Simulation summary

Compound & Symmetry & System & Theory & Isotropic ¹⁷O hyperfine coupling a [MHz] & Axial ¹⁷O hyperfine coupling b (A∥ = a + 2b) [MHz] & Quadrupole coupling eQVzz/h of ¹⁷O [MHz] & Field-gradient asymmetry η & Net spin on the atom (in its Voronoi cell) [electrons] & Net s spin on the atom (in its PAW sphere) [electrons] \\
\hline
alpha-quartz O$_{2}$Si & P3$_{2}$21, No. 154 & defect pair of interstitial O and interstitial O, charge 0, spin 1, about C1 symmetry, nucleus: O with 2 Si at 1.62 to 1.63 Å, 3.48 Å from the atom with the most spin & hybrid DFT (HSE06) & -1.97 & -1.39 & -5.82 & 0.23 & 0.013 & 0.001 \\